With r2SCAN, we obtain for MgAl₄Ti₅N₁₀ [P3m1] a heat of formation of -1.7 eV/atom.
With r2SCAN, we obtain for RbGeCl₃ [Pnma] a heat of formation of -1.5 eV/atom.
With r2SCAN, we obtain for Li5Ca2Mg5C6P6 [P3m1] a heat of formation of -0.7 eV/atom.
Calculations on Ga₃GeSbAs₂ [Imm2] with r2SCAN+rVV10 yield a heat of formation of -0.3 eV/atom.
With r2SCAN, we obtain for DyBO₃ [Pnma] a heat of formation of -3.3 eV/atom.
With r2SCAN, we obtain for Ca₂Pb [Pnma] a heat of formation of -0.7 eV/atom. When it is measured, the formation enthalpy is -51.5 kcal/mol (298 K).
Calculations on MgAl₂SiN₄ [Pnma] with r2SCAN+rVV10 yield a heat of formation of -1.5 eV/atom.
With HSE06, we obtain for YAlN₂ [P3₁21] a heat of formation of -1.5 eV/atom.
Calculations on SrWON₂ [Pna2₁] with r2SCANh yield a heat of formation of -1.6 eV/atom.
With r2SCAN, we obtain for NaPb₂ReO₆ [Pa3̄] a heat of formation of -1.6 eV/atom.
Calculations on Zr₂Ni₂InBi [I4̄2d] with r2SCAN+rVV10 yield a heat of formation of -0.6 eV/atom.
Calculations on CoAl₃O₆ [R3] with r2SCAN yield a heat of formation of -2.8 eV/atom.
Calculations on K3TeSe2Cl [Amm2] with r2SCAN+rVV10 yield a heat of formation of -1.3 eV/atom.
Calculations on rutile-type CaBr₂ [P4₂/mnm] with HSE06 yield a heat of formation of -2.2 eV/atom. Experimentally, CaBr2 (Pnnm) has a formation enthalpy of -682.8 kJ/mol, or -2.359 eV/atom.
Calculations on YOsBeB [Pna2₁] with r2SCAN yield a heat of formation of -0.5 eV/atom.
With r2SCAN, we obtain for AgZnSe₂ [P4̄m2] a heat of formation of -0.4 eV/atom.